HISS predicts that a Si_{N} center in wurtzite GaN in P6_3mc, hexagonal (total magnetic moment 0 μB for q = +3 and 1 μB for q = +2) (remark: it has rearranged away from the named sites; one charge is never the lowest (negative U); the same atoms are lower as another defect; this method missed its lab check) has an E(+2/+3) - E_VBM of 1.83 eV and an E_CBM - E(+2/+3) of 2.23 eV.
HSE06+rVV10 on r²SCAN+rVV10 geometries gives one Rh atom adsorbed on free-standing monolayer graphene with a pentagon-heptagon grain boundary of tilt angle 21.8° (remark: the same calculation in r2SCAN+rVV10 missed its lab check) an E_sheet + E_free atom − E_sheet+atom at the most stable site of 1.65 eV, an energy at the top of the pass-through barrier, relative to the atom far from the sheet of 4.43 eV, an energy of the lowest-energy site referenced to the adatom on the pristine sheet of -0.38 eV and a transition-state energy for passing through the sheet, relative to an adatom on the pristine sheet of 5.70 eV.
HISS + transition-state theory with a kT/h prefactor gives defect-free O site near the all-amorphous interface of Al2O3 on In3GaZn2O8 (0.6 Å into the amorphous In3GaZn2O8 from interface 2, total charge +1, reaction: O-H → H on another O, sought towards the channel's middle) (remark: one path at one site in one model; not checked against measurements) a log10 of the ZPE-corrected forward rate constant in s⁻¹ at 125 °C of 10.3, a log10 of the ZPE-corrected forward rate constant in s⁻¹ at 400 °C of 11.6, a common logarithm of the zero-point-corrected back-reaction rate in s⁻¹ at 125 °C of 5.5 and a common logarithm of the zero-point-corrected back-reaction rate in s⁻¹ at 400 °C of 8.7.
ωB97M-V//ωB97X-D3(BJ) gives the reaction TaF5(g) + Si2H6(g) → Ta(SiH3)F4(g) + SiH3F(g) (remark: not checked against measurements) a molar reaction enthalpy Δ_rH at T = 298 K of 44.4 kJ/mol, a ΔG_rxn (100 °C, 1 bar) of 36.8 kJ/mol, a ΔG_rxn (200 °C, 1 bar) of 35.3 kJ/mol, a ΔG_rxn (300 °C, 1 bar) of 33.9 kJ/mol and a ΔG_rxn (400 °C, 1 bar) of 32.6 kJ/mol.
binary-encounter-Bethe (BEB) theory on Hartree-Fock orbitals with an ωB97M-V threshold gives gaseous WI2 (name: tungsten diiodide) (remark: not checked against measurements; Hartree-Fock's electronic state may differ from DFT's) a total electron-impact ionization cross section Q_ion(50 eV) of 15.4 Å², a total electron-impact ionization cross section Q_ion(70 eV) of 15.2 Å², a total electron-impact ionization cross section Q_ion(100 eV) of 14.0 Å², a total electron-impact ionization cross section Q_ion(200 eV) of 10.4 Å², a total electron-impact ionization cross section Q_ion(500 eV) of 5.79 Å² and a total electron-impact ionization cross section Q_ion(1000 eV) of 3.44 Å².
scalar-relativistic LDA predicts that an isolated pair of neutral Ba and Re atoms (lowest electronic state found, relative to the separate atoms) (remark: not checked against measurements; lacks spin-orbit coupling, which matters here) has an interaction energy ΔE_int at 2 Å of -0.129 eV, an interaction energy ΔE_int at 2.2 Å of -2.036 eV and an interaction energy ΔE_int at 2.4 Å of -2.440 eV.
LAK on r²SCAN geometries predicts that an O atom (bonded to 2 Ga and 1 Zn; 2.93 Å from the defect) at an O vacancy (charge 0; the missing O was bonded to 2 Ga and 2 Zn; nearest metals Ga at 1.4 Å, Ga at 1.6 Å, Zn at 2.3 Å, Zn at 2.8 Å and Zn at 2.9 Å) in gallium zinc oxide (amorphous, 1 Ga per 1 Zn) (remark: such values missed their lab check; a learned potential made the glass) has a ¹⁷O quadrupolar coupling constant C_Q of 5.36 MHz.
optB88-vdW//rev-vdW-DF2 predicts that acac* + H2O* → Hacac* + OH* on Ru(0001) (Hacac: acetylacetone (enol), acac: acetylacetonate) (remark: not checked against measurements) has a Δ_rE for separately adsorbed species of 0.06 eV.
DFT-HSE06 gives an As_{Zr} center in tetragonal ZrO2 in P4_2/nmc, tetragonal a d_NN(As–O) at q = +1 of 1.71 angstrom, a displacement of As from the lattice site in charge state +1 of 0.00 angstrom, a d_NN(As–O) at q = -1 of 1.81 angstrom and a displacement of As from the lattice site in charge state -1 of 0.51 angstrom.
r²SCAN+rVV10 gives the reaction Ga(CH3)3(g) → Ga(CH3)2* + CH3* (dissociative adsorption) at two neighbouring rebonded atoms at a step's foot (bare Si and bare Si) on otherwise H-covered Si(001)-2×1 with rebonded SB steps (4.73 nm² cell) a bond distance of the new Ga-Si bond in the product state of 2.40 angstrom and a bond distance of the new C-Si bond in the product state of 1.89 angstrom.
BEEF-vdW on rev-vdW-DF2 geometries predicts that an ordered monolayer of the carboxylic acid C19H38O2 (R-COOH → RCOO* + ½ H2, R = octadecyl) on bare Ta(110) (remark: not checked against measurements; a small difference, which magnifies errors; at one density or more, a carboxylate has bent over, and binds through its carbon too) has a ΔE per added molecule (3.72 → 4.35 molecules/nm², ΔE < 0 favorable) of -7.6 eV and a ΔE per added molecule (4.35 → 5.21 molecules/nm², ΔE < 0 favorable) of 0.2 eV.
scalar-relativistic LDA gives the selenium–iodine neutral-atom pair in isolation (head-on impact, CM-frame energies, lowest electronic state obtained) (remark: not checked against measurements) a minimum interatomic separation R_min in a collision at 1 eV of 1.909 angstrom, a minimum interatomic separation R_min in a collision at 3 eV of 1.839 angstrom, a minimum interatomic separation R_min in a collision at 10 eV of 1.684 angstrom, a minimum interatomic separation R_min in a collision at 30 eV of 1.470 angstrom, a minimum interatomic separation R_min in a collision at 100 eV of 1.182 angstrom and a minimum interatomic separation R_min in a collision at 300 eV of 0.921 angstrom.